Q: What does HSE12 give for Au substituting for Fe in L12 Fe3Ga (space group Pm-3m) (1 in 24) (remark: doubtful: the cells may differ in a second way, such as a distortion that only some of them made, so their differences needn't come from the stated change)?
A: The density of states within about 0.4 eV of the Fermi level is 0.299 states/eV per atom, the spin polarisation near the Fermi level is -20.79 %, the net spin moment of the cell is 68.09 μB and the largest spin moment on one atom is 3.276 μB.

Task: estimate the AM05 result for NTi3Zn3 (space group Fd-3m).
Answer: density of states within about 0.4 eV of the Fermi level 0.730 states/eV per atom

Task: estimate the r²SCAN+D3(BJ) result for InPd2 (space group C2/m).
Answer: density of states within about 0.4 eV of the Fermi level 0.308 states/eV per atom

Q: What does DFT-PBEsol give for a Zn-on-Cu substitution (ZnCu) in Cu3MgNi2 (space group C2/m) (site fraction 1/18)?
A: The density of states within about 0.4 eV of the Fermi level is 0.641 states/eV per atom.

Task: estimate the DFT-HSE06 result for a neutral vacant Ti site (VTi) in SnTi3 (space group Pm-3n) (cell size N_atoms = 32).
Answer: density of states within about 0.4 eV of the Fermi level 1.015 states/eV per atom

Task: estimate the DFT-PBEsol result for a Lu-on-Y substitution (LuY) in CaCu5-type Fe5Y (site fraction 1/6).
Answer: density of states within about 0.4 eV of the Fermi level 0.985 states/eV per atom, spin polarisation near the Fermi level 1.30 %, net spin moment of the cell 53.54 μB and largest spin moment on one atom 2.017 μB

Task: estimate the optPBE-vdW result for Ti substituting for Nb in TaNbRu4Rh2 (space group P4/mmm) (1 in 4).
Answer: density of states within about 0.4 eV of the Fermi level 0.989 states/eV per atom

Q: What does optB88-vdW give for a neutral vacant Ga site (VGa) in AuBaGa (space group P213) (cell size N_atoms = 24)?
A: The density of states within about 0.4 eV of the Fermi level is 0.561 states/eV per atom.

Task: estimate the TM result for Ge2HfSb2Sc (space group Imma).
Answer: density of states within about 0.4 eV of the Fermi level 0.442 states/eV per atom

Q: What does r²SCAN+rVV10 give for W substituting for Mo (next to 7 Mo, 6 Nb and 1 V) in NbVMo3 (space group C2/c) (1 in 18)?
A: The density of states within about 0.4 eV of the Fermi level is 0.594 states/eV per atom.

Task: estimate the DFT-PBEsol result for CTaTi (space group R3m).
Answer: density of states within about 0.4 eV of the Fermi level 0.658 states/eV per atom

Task: estimate the DFT-HSE06 result for a neutral Mo-on-Mn antisite (Mo_Mn) in MnMoV2 (space group P4/mmm) (cell size N_atoms = 32).
Answer: density of states within about 0.4 eV of the Fermi level 0.474 states/eV per atom

Task: estimate the DFT-HSE06 result for a neutral Cu-on-Al antisite in AgCuAl6 (space group Fm-3m) (32-atom cell) (remark: doubtful).
Answer: density of states within about 0.4 eV of the Fermi level 0.313 states/eV per atom

Q: What does DFT-r2SCAN give for TaNbW2Co12 (space group P3m1)?
A: The density of states within about 0.4 eV of the Fermi level is 0.814 states/eV per atom.

Q: What does DFT (LDA) give for AuF12Sb2 (space group P-1) (remark: doubtful: a missing or small moment may come from starting with too little spin, or none)?
A: The density of states within about 0.4 eV of the Fermi level is 0.184 states/eV per atom.

Task: estimate the r²SCAN+D3(BJ) result for PdPt3W2 (space group Pmm2).
Answer: density of states within about 0.4 eV of the Fermi level 0.503 states/eV per atom